* Ru5NbGe4 (P4/mmm, tetragonal), constrained to the NbRu5Si4 lattice: DFT (r2SCAN) mean distance to the nearest neighbour 2.533 Å, mean distance from the Ge site to its 8 nearest neighbours 2.530 Å
* Bi3SbS3 (P2_1/m, monoclinic), ε_biax = +2% in the (100) plane, all other strains zero: DFT (r2SCAN) mean distance to the nearest neighbour 2.709 Å, shortest distance from Sb to its first shell of neighbours 2.971 Å, longest distance from Sb to its first shell of neighbours 3.550 Å
* TaV2C2 (C2/c, monoclinic), constrained to the Zr2TaC2 lattice: DFT (r2SCAN) mean distance to the nearest neighbour 2.125 Å, mean distance from the V site to its 4 nearest neighbours 2.239 Å
* Zr4Te5S (C2/m), +3% biaxial strain in the (010) plane, other dimensions held: DFT (r2SCAN) mean distance to the nearest neighbour 2.747 Å, shortest distance from S to its first shell of neighbours 2.518 Å, longest distance from S to its first shell of neighbours 2.623 Å
* Cr4Mo2V3 (P-3m1, trigonal), strained +4.5% in shear between [1-100] and [11-20]: DFT (r2SCAN) mean distance to the nearest neighbour 2.491 Å, shortest distance from Cr to its first shell of neighbours 2.470 Å, longest distance from Cr to its first shell of neighbours 2.619 Å
* ZnSn2SSe2 (Cmc2_1, orthorhombic), constrained to the Cd2ZnSSe2 lattice: DFT (r2SCAN) mean distance to the nearest neighbour 2.487 Å, mean distance from the Sn site to its 4 nearest neighbours 2.858 Å
* GaLi2Ba (R-3m, rhombohedral), constrained to the BaCu2Ga lattice: DFT (r2SCAN) mean distance to the nearest neighbour 2.704 Å, mean distance from the Li site to its 6 nearest neighbours 2.571 Å
* MnRb3O4 (I-42m, tetragonal), constrained to the K3MnO4 lattice: hybrid DFT (HSE06) mean distance to the nearest neighbour 2.067 Å, mean distance from the Rb site to its 4 nearest neighbours 2.715 Å
* NbTi4N5 (I4/mmm, tetragonal), constrained to the Ti4CrN5 lattice: DFT (r2SCAN) mean distance to the nearest neighbour 2.083 Å, mean distance from the Nb site to its 6 nearest neighbours 2.130 Å
* Cd3NiPdPtZr3 (P-62m, hexagonal), constrained to the Zr3PtPdNiAl3 lattice: DFT (r2SCAN) mean distance to the nearest neighbour 2.640 Å, mean distance from the Cd site to its 12 nearest neighbours 2.905 Å
* Ni4VMg3 (R-3m, rhombohedral), -2.4% strain along [11-20], no Poisson relaxation: DFT (r2SCAN) mean distance to the nearest neighbour 2.469 Å, shortest distance from Ni to its first shell of neighbours 2.413 Å, longest distance from Ni to its first shell of neighbours 2.969 Å
* NiRh5 (Cmmm, orthorhombic), constrained to the Rh5Pt lattice: DFT (r2SCAN) mean distance to the nearest neighbour 2.688 Å, mean distance from the Ni site to its 12 nearest neighbours 2.693 Å
* Pd2Ni3Co (P3m1, trigonal), constrained to the CoNi3Cu2 lattice: DFT-PBEsol mean distance to the nearest neighbour 2.393 Å, mean distance from the Pd site to its 12 nearest neighbours 2.546 Å
* InAg2SeS2 (Cc, monoclinic), ε_biax = +3% in the (001) plane, all other strains zero: DFT (r2SCAN) mean distance to the nearest neighbour 2.530 Å, shortest distance from Ag to its first shell of neighbours 2.504 Å, longest distance from Ag to its first shell of neighbours 2.665 Å
* Sc4Sb2PSe (P4/mmm, tetragonal), constrained to the Sc4As2PSe lattice: DFT (r2SCAN) mean distance to the nearest neighbour 2.713 Å, mean distance from the Sb site to its 6 nearest neighbours 2.713 Å
* BiSnInAg3 (R3, rhombohedral): DFT (r2SCAN) (remark: doubtful: the cell's symmetry or starting geometry may have kept it from a lower structure) mean distance to the nearest neighbour 2.976 Å, shortest distance from In to its first shell of neighbours 3.239 Å, longest distance from In to its first shell of neighbours 3.600 Å
* BiAsTe (Pnma, orthorhombic), constrained to the BiAsSe lattice: DFT (r2SCAN) mean distance to the nearest neighbour 2.786 Å, mean distance from the Te site to its 2 nearest neighbours 3.041 Å
* AgH2PO4 (Fdd2, orthorhombic), constrained to the KH2PO4 lattice: hybrid DFT (HSE06) mean distance to the nearest neighbour 1.400 Å, mean distance from the Ag site to its 8 nearest neighbours 2.874 Å
* 6H-silicon carbide (P6_3mc, hexagonal), strained +5.4% in shear between [11-20] and [1-100]: hybrid DFT (HSE06) mean distance to the nearest neighbour 1.864 Å, shortest distance from Si to its first shell of neighbours 1.863 Å, longest distance from Si to its first shell of neighbours 1.902 Å
* Ga2AlZn3Au6Sr3 (F222, orthorhombic), ε_biax = -1.5% in the (010) plane, all other strains zero: DFT (r2SCAN) mean distance to the nearest neighbour 2.725 Å, shortest distance from Zn to its first shell of neighbours 2.582 Å, longest distance from Zn to its first shell of neighbours 2.592 Å
* Ta3C4 (Immm, orthorhombic), constrained to the Ta3B4 lattice: DFT (r2SCAN) (remark: doubtful: a control may not isolate what it is meant to, or may not be quite as described) mean distance to the nearest neighbour 1.931 Å, mean distance from the C site to its first shell of neighbours 2.083 Å
* Zn4Cd3S5Se2 (R3m, rhombohedral), constrained to the Mg3Zn4S5Se2 lattice: DFT (r2SCAN) mean distance to the nearest neighbour 2.373 Å, mean distance from the Cd site to its 4 nearest neighbours 2.521 Å
* MnCa2SbO6 (C2/m, monoclinic), strained +2.4% in shear between [001] and [010]: hybrid DFT (HSE06) (remark: not the ground state) mean distance to the nearest neighbour 1.994 Å, shortest distance from Sb to its first shell of neighbours 1.940 Å, longest distance from Sb to its first shell of neighbours 2.005 Å
* CdCoRhTi (I-4m2, tetragonal), constrained to the TiRhCoIn lattice: DFT-PBEsol mean distance to the nearest neighbour 2.660 Å, mean distance from the Cd site to its 8 nearest neighbours 2.660 Å